DFT results

IrO2 in P42/mnm, dissolved Re, rich limits set by the pure elements or spontaneous vacancies, ignoring other compounds by PBEsol on r2SCAN geometries (remark: the same calculation in r2SCAN missed its lab check; this route is in doubt) -> Ir-rich equilibrium activation enthalpy of diffusion via V_Ir, with its most stable site as the zero of energy 6.90 eV, Q (V_Ir mechanism, equilibrium, O-rich, from the most stable site) 4.25 eV